Simulation summary

At the rev-vdW-DF2 level, MoO$_{2}$Br$_{2}$ on the Si-terminated (112) surface of tetragonal MoSi$_{2}$ bearing 4.0 N(CH$_{3}$)$_{2}$ species per nm² (A = 1.24 nm²) (remark: the surface itself rearranges) shows a longest intra-adsorbate Mo-O bond length of 2.19 angstrom.